DFT results

| crystal | symmetry | method | free-carrier plasma frequency [eV] | square root of the mean-square Fermi velocity [×10⁵ m/s] | ρλ [×10⁻¹⁶ Ω m²] | ħω_p,min [eV] | highest plasma frequency ωp in any direction [eV] | resistivity–mean free path product along the best axis [×10⁻¹⁶ Ω m²] |
|---|---|---|---|---|---|---|---|---|
| YPt2Sn | Cmcm | r2SCAN meta-GGA | 3.85 | 6.10 | 21.4 | 3.01 | 5.02 | 13.2 |
| La6Ni2Ru | P21/c | r2SCAN meta-GGA | 1.81 | 1.96 | 32.1 | 1.77 | 1.86 | 29.7 |